When cubic ZrN (face: (1 1 1), rich: N) is calculated with r2SCAN, the (111) surface energy for the lowest-energy termination under the most N-rich conditions is 1.22 J/m^2 and the (111) work function (most stable termination, N-rich limit) is 5.94 eV.